Simulation summary

r2SCAN meta-GGA predicts that an O atom (bonded to 1 In and 2 Ga; 2.83 Å from the defect) at an O vacancy (charge 0; the missing O was bonded to 3 In and 1 Ga; nearest metals In at 2.0 Å, Ga at 2.0 Å, In at 2.2 Å, In at 2.5 Å and Zn at 3.5 Å) in amorphous InGaZnO4 with a low mass density of 4.75 g cm⁻³ (remark: not checked against measurements; a learned potential made the glass; with the core hole its sign may differ) has an initial-state oxygen 1s core-electron binding energy minus its mean value in the film without defects of -0.04 eV and a defect-induced initial-state shift in the O 1s binding energy of the same atom of 0.21 eV.